DFT results

Calculations on the rhombohedral ordered AlP0.75As0.25 (11-20) surface (#160) (7.8 Å slab) with LDA yield an E_vac − E_VBM of 5.8 eV.